PBEsol ΔSCF on r2SCAN geometries gives S on O's site next to a vacancy of Si in alpha-quartz SiO2 (P3221) (charge +2, atom: O with 1 S at 1.57 Å and 1 Si at 1.71 Å, 1.5 Å from the defect) (remark: such values missed their lab check; an unsure alignment) a core-level O 1s binding-energy shift (relative to the perfect crystal) of 2.80 eV.
r2SCAN meta-GGA gives an In atom (bonded to 5 O at 2.06 to 2.25 Å) in non-crystalline InGaZnO₄ (undefected host, quenched structure no. 4) (remark: such values missed their lab check, which had only other elements; a learned potential made the glass) a quadrupole coupling C_Q of ¹¹⁵In of -172 MHz and a field-gradient asymmetry η of 0.67.